Computed values

Calculations on LaScB₂S₆ [R3̄] with vdW-DF-cx yield a calculated minimum direct band gap of 2.036 eV.
Calculations on 2H-WTe2 [P63/mmc] with DFT-HSE06 yield a calculated minimum direct band gap of 1.492 eV.